compound  symmetry  expt.  theory  mass density [g/cc]  cohesive energy (E_coh) [eV/atom]
orthorhombic BaFe2S3  Cmcm  -  r2SCAN+rVV10  4.35  4.79
rhombohedral bismuth trisulfide  R-3m  Bi2S3 (Pnma): cohesive energy 1393.7 kJ/mol (298 K, enthalpy of atomisation at 298.15 K); Bi2S3 (bismuthinite, Pnma): density 6.624 g/cm³ (native mineral, specific gravity)  r2SCAN+rVV10  6.52  3.29